Simulation summary

Task: estimate the DFT-PBEsol result for the CdSb2Sr2(110) surface [Cmc21, no. 36] (film 9.1 angstroms in thickness).
Answer: electron affinity 2.3 eV

Q: What does DFT-r2SCAN give for the NaO6Pb2Ru(001) surface [P21/c, no. 14] (film 4.0 angstroms in thickness)?
A: The electron affinity is 4.7 eV.